DFT results

When an orthorhombic VYO$_3$(100) slab (5.6-Å-thick slab) is calculated with r²SCAN, the specific surface energy is 1.53 J/m2.
We ran HSE12s on a Zr$_8$N$_2$O(010) slab [C2/m] (3.8-Å-thick slab) and found that its calculated band-gap energy is 0.00 eV.